DFT results

Within r2SCAN+U, Ca3MgMnO6 [R-3c] (at 300 K) is found to have a frequency ω at which the normalized cumulative κ$_L$ reaches 50% of 104 cm^-1 and a frequency ω at which the normalized cumulative κ$_L$ reaches 90% of 269 cm^-1.
Free carriers (electrons) in Sr$_3$Al$_2$WO$_9$ [P-3m1] was studied in r2SCAN with spin–orbit coupling, where its Seebeck coefficient at 900 K and a carrier concentration of 1e+18 cm⁻³ equals -798 μV K⁻¹, its Seebeck coefficient at 900 K and a carrier concentration of 1e+19 cm⁻³ equals -599 μV K⁻¹, its Seebeck coefficient at 900 K and a carrier concentration of 1e+20 cm⁻³ equals -403 μV K⁻¹ and its Seebeck coefficient at 900 K and a carrier concentration of 1e+21 cm⁻³ equals -214 μV K⁻¹.
Within r2SCAN with spin–orbit coupling, holes in CaZn$_3$O$_4$ [Amm2] is found to have a largest ratio of power factor to scattering time at 300 K of 18 ×10¹⁰ W/(m K² s), a largest ratio of power factor to scattering time at 600 K of 39 ×10¹⁰ W/(m K² s) and a largest ratio of power factor to scattering time at 900 K of 51 ×10¹⁰ W/(m K² s).
TiW [Amm2] was studied in r2SCAN meta-GGA, where its Ti-projected mean phonon frequency equals 216 cm^-1 and its W-projected mean phonon frequency equals 133 cm^-1.
Within r2SCAN meta-GGA, NaHoGeO4 [Pnma] (at 600 K) is found to have a median mean free path of heat-carrying phonons of 16 nm, a median v$_g$ (heat carriers) of 2.6 km/s and a median relaxation time τ of the heat carriers of 5.5 ps.
B1 titanium monocarbide was studied in r2SCAN meta-GGA, where its Ti-projected mean phonon frequency equals 309 cm^-1 and its C-projected mean phonon frequency equals 591 cm^-1.
Within HSE06 with spin–orbit coupling, holes in La$_2$OSeF$_2$ [R-3m] is found to have a largest ratio of power factor to scattering time at 300 K of 4.9 ×10¹⁰ W/(m K² s), a largest ratio of power factor to scattering time at 600 K of 12 ×10¹⁰ W/(m K² s) and a largest ratio of power factor to scattering time at 900 K of 23 ×10¹⁰ W/(m K² s).
cesium bismuth double molybdate [P-3] was studied in r2SCAN meta-GGA, where its phonon free energy at 50 K equals 58 meV/atom, its phonon free energy at 100 K equals 52 meV/atom, its phonon free energy at 200 K equals 32 meV/atom, its phonon free energy at 298 K equals 4 meV/atom, its phonon free energy at 600 K equals -120 meV/atom and its phonon free energy at 1000 K equals -339 meV/atom.